Calculated properties

PBE predicts that LiNbO3-type magnesium metasilicate(11-20) (9.8 Å film) has a theoretical band gap Eg of 3.40 eV. In the lab, bulk MgSiO3 (enstatite, Pbca) shows a band gap of 8.8 eV (300 K, normal-incidence specular reflectance).
HSE06@PBE gives neutral antisite Ge on the Si sublattice (Ge_Si) (site 4 of 9) in Si9Ge3N16 [P1] (28-atom cell) a theoretical largest energy gap near the Fermi level of 5.378 eV and a theoretical gap between the highest occupied and lowest unoccupied levels of 5.378 eV.
PBEsol gives Cd4Te3Se [P6_3mc] an average volume per atom of 32.8 Å^3/atom.
PBEsol predicts that a neutral Te vacancy (V_Te) in Hg4TeS3 [P-43m] (32-atom cell) has an average outward breathing displacement of the defect's nearest neighbours of -0.513 Å and a greatest distance moved by any host atom of 0.873 Å.